Computed values

ωB97M-V//ωB97X-D3(BJ) gives the gas-phase dissociative ionization e⁻ + TiCl4(OMe2) → TiCl3(OMe2) + Cl⁺ + 2 e⁻ (remark: not checked against measurements) a reaction threshold energy from thermochemistry at 0 K of 15.82 eV.

r2SCAN meta-GGA gives a Ga atom (bonded to 4 O; 3.28 Å from the defect) at an O vacancy holding one H (charge -1; as H on metal; the missing O was bonded to 3 Ga; nearest metals Ga at 1.1 Å, Ga at 1.6 Å, Ga at 2.5 Å, Ga at 3.1 Å and Ga at 3.4 Å) in amorphous Ga2O3 (remark: not checked against measurements; a learned potential made the glass; metals trap two of the electrons, and in HSE06 such forms are almost never as stable as charge +1; without the cell's charged background, about 0.2 eV higher per unit of positive charge; with the core hole its sign may differ) an initial-state contribution to the Ga 1s binding energy shift from the average over Ga atoms in the defect-free film of 0.03 eV and an initial-state contribution to the Ga 1s binding energy shift, referenced to the same atom with no defect present of 0.13 eV.

B3LYP-D4/C-PCM with no outer waters predicts that [In(C3H7NO2)(OH)(H2O)4]²⁺ in aqueous solution (octahedral, singlet, ligand bound by 1 carboxyl O, protonated at amine N; ligand, in any protonation state: β-alaninate) has a highest harmonic vibrational frequency of 3803 cm⁻¹.

harmonic transition-state theory on rev-vdW-DF2 gives F transfer to the surface (MoF5* → MoF4* + F*) on the Si-terminated (112) slab of tetragonal MoSi2 with a preadsorbed H layer of 7.3 atoms nm⁻² (1.24 nm² cell) (remark: this method missed its lab check on clean surfaces' barriers; the layer rearranges into a higher form than its reference, and a lower one may exist; no saddle, as the path falls straight to the products; may be too fast, as any rise to the separated fragments isn't counted; further bonds break past the saddle) a decadic logarithm of the reactive sticking coefficient at 300 °C in the absence of blocking by the layer of 0.0.

B2GP-PLYP-D3(BJ)//ωB97X-D3(BJ) predicts that gaseous (CF3)2CO (name: hexafluoroacetone) has a vertical IE of 12.11 eV, an adiabatic IE of 11.36 eV and an adiabatic electron affinity of 1.38 eV.

transition-state theory on r2SCAN+rVV10 predicts that the reaction [S]* + AlCl3 → Cl* + [S]AlCl2* at a full inhibitor layer of butanethiol (bound by BuSH → C4H9* + S* + ½ H2; 2.7 per nm²) on clean (110) surface of tungsten (1.48 nm² cell, gas at 10 Pa) (remark: not checked against measurements; an unconfirmed saddle; with estimated vibrations) has a log₁₀ of the Arrhenius prefactor for the surface reaction starting from the adsorbed state, in s⁻¹, at 250 °C of 13.1 and a log k (base 10, k in s⁻¹) for the surface reaction from the adsorbed state at 250 °C of -3.1.

r2SCAN+rVV10 predicts that Hf0.5Zr0.5O2 (Pca2₁) ((001) film at -1% biaxial strain, one quasi-random Hf16Zr16O64 cell, single domain, axis 1 the long one and 3 along the polarization as counted from fluorite) (remark: not checked against measurements) has a piezoelectric stress constant e33 of -1.21 C/m2, a piezoelectric stress constant e31 of -1.20 C/m2, a piezoelectric stress constant e32 of -1.64 C/m2, a piezoelectric stress constant e15 of -0.14 C/m2 and a piezoelectric stress constant e24 of 0.75 C/m2.

r2SCAN + transition-state theory with r2SCAN vibrations gives a Zr-site vacancy in cubic Zr3Al (Pm-3m) (remark: this method missed its lab check on diffusion in compounds) a log₁₀ of the defect's own diffusivity (cm²/s, not multiplied by defect concentration) at 300 °C of -10.7.

harmonic transition-state theory on RPBE//rev-vdW-DF2 predicts that the reaction AlCpCl2* → AlCl2* + (Cp)* on Al-terminated Al3Ti(110) (remark: the saddle has no imaginary mode on a rigid slab) has a log10 kf(200 °C) in s⁻¹ of 7.5, a log10 kf(300 °C) in s⁻¹ of 8.5, a log10 kf(400 °C) in s⁻¹ of 9.2, a 300 °C reverse rate constant per site at unit coverages, log10(k/s⁻¹) of 7.8 and a log10 γ at 300 °C, γ = reaction probability per gas-surface collision of -1.8.

RPBE ΔSCF on r2SCAN+rVV10 geometries predicts that a C atom (in C10H14CuO4; bonded to 3 H and C, and to Mo of the surface) of the adsorbed product of the step Cu(acac)2 → Cu(acac)* + acac* on pristine molybdenum (110) substrate (coverage 0.89 per nm²) (remark: not checked against measurements; the product may have lower forms) has a XPS chemical shift of C 1s vs. C bonded to 4 H in CH4(g) (adsorbate-free surface work function added) of -1.36 eV.

RPBE//rev-vdW-DF2 gives the cyclic fragment cyclo[C(CH2CH3)(SiI3)CHCHCHCH] on the Si-terminated IrSi(011) slab (cell axes b < a < c) (remark: the same calculation in rev-vdW-DF2 missed its lab check) a chemisorption or physisorption energy (negative if bound) of -0.06 eV and a formation energy (gas-phase reference states: CH4, SiH4, HI, H2) of 6.50 eV.

LC-ωPBE-D3(BJ)/SMD//B3LYP-D4 gives the aqueous cleavage of the B-O bond of B(OH)2-OSi(OH)3 (a cluster model of borosilicate glass) by HF with H3PO4 (3 further explicit waters, etchant at 1 mol/L, its parts already together, associative path) (remark: this method missed its lab check) a relative Gibbs energy of the pre-reactive complex (25 °C, separated reactants as zero) of 26.0 kJ/mol, a ΔG of TS1 for B-F bond formation at 25 °C with respect to the separate reactants of 41.6 kJ/mol, a Gibbs free energy at 25 °C of adduct intermediate Int1 referenced to the infinitely separated reactants of 15.5 kJ/mol, a free energy of the hydrogen-transfer transition state TS2 with respect to the isolated reactants at 25 °C of 25.8 kJ/mol, a relative Gibbs energy of the adduct INT2 (25 °C, separated reactants as zero) of 28.3 kJ/mol and a free energy at 25 °C of the third activated complex (cleavage of the B-O bond) with the separated reactants taken as zero of 54.3 kJ/mol.

rev-vdW-DF2 with HSE06 band edges gives substitutional As on the O site in anatase TiO2 (I41/amd) (with the pure elements as reservoirs) (remark: not checked against measurements) an energy of defect formation with the Fermi level at the gap centre of 0.36 eV and a favoured charge state with the Fermi energy at the middle of the band gap of 5 e.

ωB97X-D3(BJ) predicts that gaseous InMe(NH2)⁻ (singlet, anion of: amido(methyl)indium) (remark: a structure keeps a stray imaginary mode) has a zero-point vibrational energy (ZPVE) of 1.540 eV and a highest harmonic vibrational frequency of 3638 cm⁻¹.

CCSD(T)//ωB97X-D3(BJ) gives the gas-phase ion-pair formation e⁻ + Mo(allyl) → Mo⁺ + allyl⁻ + e⁻ (remark: not checked against measurements) a reaction threshold energy from thermochemistry at 0 K of 8.43 eV.

rev-vdW-DF2 predicts that an ordered monolayer of the phosphonic acid C4H11O3P (R-PO(OH)2 → RPO3H* + ½ H2, R = butyl) on bare Ru(0001) (3.17 molecules per nm², 1 per cell) (remark: this kind of calculation missed its lab check; such tilts were far too large) has a tail-group tilt (from surface normal) of 77 deg.